Computed values

Compound & Space group & Case & Theory & Result \\
\hline
Hf3 Rh4 Si4 Ti1 & Pm & - & r2SCAN & average DOS within approximately ±0.4 eV of the Fermi level 0.611 states/eV per atom \\
Fe1 Mn1 Ni2 & Pmm2 & - & vdW-DF-cx & average DOS within approximately ±0.4 eV of the Fermi level 1.246 states/eV per atom; spin polarisation of the electronic states near the Fermi level 19.18 %; max. atomic spin moment m_s 2.525 μB \\
Cu3 Sb1 Te4 & Fmm2 & I-4 order & HSE06 & average DOS within approximately ±0.4 eV of the Fermi level 0.185 states/eV per atom \\
ReCu2Zn & P4/mmm & - & PBEsol & average DOS within approximately ±0.4 eV of the Fermi level 0.458 states/eV per atom; G_Hill 58.85 GPa; Young's modulus E in the Hill approximation 160.6 GPa; elastic stiffness coefficient c11 335.0 GPa; elastic stiffness coefficient c12 140.6 GPa; elastic stiffness coefficient c13 159.5 GPa \\